Cr4NbN5 (Immm), on the lattice of Ti4NbN5 by PBEsol => density of states within about 0.2 eV of the Fermi level 0.545 states/eV per atom, spin polarisation near the Fermi level 40.60 %, largest spin moment on one atom 2.588 μB
AgAuCd2Bi2 (R3m), -0.5% biaxial strain in the (0001) plane by PBE => density of states within about 0.2 eV of the Fermi level 0.366 states/eV per atom, energy relative to the unstrained cell 0.279 meV/atom, mean in-plane stress, positive in tension -0.286 GPa
AlCu (P4/mmm) by PBEsol => density of states within about 0.2 eV of the Fermi level 0.316 states/eV per atom, mean Fermi velocity 9.128 10⁵ m/s
hexagonal bismuth tantalum telluride BiTaTe4 (P-6m2) by LDA => density of states within about 0.2 eV of the Fermi level 0.866 states/eV per atom
orthorhombic zirconium niobium tungsten nitride ZrNbW2N4 (Pmm2), -0.5% biaxial strain in the (001) plane by PBE => density of states within about 0.2 eV of the Fermi level 0.268 states/eV per atom
tetragonal Y-Rh-Zn compound Y2RhZn (P4/mmm), -3% biaxial strain in the (001) plane by PBEsol => density of states within about 0.2 eV of the Fermi level 0.689 states/eV per atom
cubic manganese iridium nitride Mn3IrN (Pm-3m), -0.5% biaxial strain in the (001) plane by PBEsol (remark: doubtful) => density of states within about 0.2 eV of the Fermi level 1.250 states/eV per atom, energy relative to the unstrained cell 1.245 meV/atom, mean in-plane stress, positive in tension -3.679 GPa
antiperovskite MgCNi3, -2.4% biaxial strain in the (001) plane, other dimensions held by SCAN => density of states within about 0.2 eV of the Fermi level 0.815 states/eV per atom
tetragonal SbCoS3 (P4mm), at 7.5 GPa by LDA => density of states within about 0.2 eV of the Fermi level 0.714 states/eV per atom
hexagonal hafnium selenide HfSe2 (P6_3/mmc) by PBEsol (remark: doubtful) => density of states within about 0.2 eV of the Fermi level 0.177 states/eV per atom
ordered NbSeS0.5Te0.5, free-standing 2D crystal by rSCAN => density of states within about 0.2 eV of the Fermi level 0.739 states/eV per atom
TiNbO4 (Imm2) by PBE => density of states within about 0.2 eV of the Fermi level 0.588 states/eV per atom, spin polarisation near the Fermi level 54.62 %, largest spin moment on one atom 0.365 μB
orthorhombic Nb-W compound NbW3 (Cmmm), +3% biaxial strain in the (001) plane by PBEsol => density of states within about 0.2 eV of the Fermi level 0.428 states/eV per atom, energy relative to the unstrained cell 38.79 meV/atom, mean in-plane stress, positive in tension 12.33 GPa
rock-salt TaC (Fm-3m) by r2SCAN => density of states within about 0.2 eV of the Fermi level 0.305 states/eV per atom, mean Fermi velocity 9.961 10⁵ m/s
tetragonal Fe-Ag-Co-Ga compound Fe3Ag2Co3Ga2 (P4mm), on the lattice of Fe3Rh2Co3Ga2 by PBE => density of states within about 0.2 eV of the Fermi level 0.680 states/eV per atom, spin polarisation near the Fermi level -49.34 %, largest spin moment on one atom 2.710 μB
YReSi (P4/nmm) by PBE => density of states within about 0.2 eV of the Fermi level 0.853 states/eV per atom
trigonal Cu-Zn compound Cu5Zn (P-3m1), -2.4% biaxial strain in the (11-20) plane by PBEsol => density of states within about 0.2 eV of the Fermi level 0.293 states/eV per atom, energy relative to the unstrained cell 10.12 meV/atom, mean in-plane stress, positive in tension -5.792 GPa
trigonal W4MoCAs4 (P3m1) by r2SCAN => density of states within about 0.2 eV of the Fermi level 0.395 states/eV per atom
rhombohedral hafnium tantalum carbide HfTa4C5 (R-3m), +0.5% biaxial strain in the (0001) plane by PBE => density of states within about 0.2 eV of the Fermi level 0.273 states/eV per atom
tetragonal tin copper oxide SnCuO2 (P4mm) by r2SCAN => density of states within about 0.2 eV of the Fermi level 0.310 states/eV per atom, mean Fermi velocity 4.209 10⁵ m/s
trigonal VMoS2Se2 (P3m1) by PBE+D3(BJ) => density of states within about 0.2 eV of the Fermi level 0.295 states/eV per atom, spin polarisation near the Fermi level -37.19 %, largest spin moment on one atom 0.730 μB
monoclinic Au-In compound Au2In3 (C2/m), at 0.5 GPa by r2SCAN => density of states within about 0.2 eV of the Fermi level 0.353 states/eV per atom
NaCl-type AlAs by PBEsol => density of states within about 0.2 eV of the Fermi level 0.393 states/eV per atom, mean Fermi velocity 7.567 10⁵ m/s
trigonal MoReSSe3 (P3m1) by LDA => density of states within about 0.2 eV of the Fermi level 0.546 states/eV per atom
orthorhombic tungsten titanium oxide WTiO4 (Cmmm), +3% uniaxial strain along [001] by LAK => density of states within about 0.2 eV of the Fermi level 0.649 states/eV per atom
orthorhombic Ir-Ni-Ru-Al compound Ir2NiRuAl4 (Cmmm) by PBE => density of states within about 0.2 eV of the Fermi level 0.304 states/eV per atom
HfNbC2 (P4/mmm) by WC => density of states within about 0.2 eV of the Fermi level 0.297 states/eV per atom, mean Fermi velocity 7.029 10⁵ m/s
trigonal platinum nickel telluride PtNiTe2 (P-3m1), +1.5% uniaxial strain along [1-100], other dimensions held by PBEsol => density of states within about 0.2 eV of the Fermi level 0.661 states/eV per atom
monoclinic W-Mo-Pt compound WMo2Pt6 (C2/m), -2.4% uniaxial strain along [001] by SCAN => density of states within about 0.2 eV of the Fermi level 0.524 states/eV per atom
orthorhombic Co-Fe-Pt-Ni compound CoFePt2Ni4 (Pmmm) by PBE => density of states within about 0.2 eV of the Fermi level 1.183 states/eV per atom, spin polarisation near the Fermi level -65.52 %, largest spin moment on one atom 2.909 μB
tetragonal sodium lanthanum ruthenium oxide NaLaRu2O6 (P4/mmm), on the lattice of NaLaSn2O6 by r2SCAN => density of states within about 0.2 eV of the Fermi level 0.237 states/eV per atom, spin polarisation near the Fermi level -73.47 %, largest spin moment on one atom 1.488 μB
hexagonal titanium selenide TiSe (P6_3/mmc), +1.2% biaxial strain in the (0001) plane by r2SCAN+rVV10 => density of states within about 0.2 eV of the Fermi level 0.685 states/eV per atom, energy relative to the unstrained cell 2.697 meV/atom, mean in-plane stress, positive in tension 2.043 GPa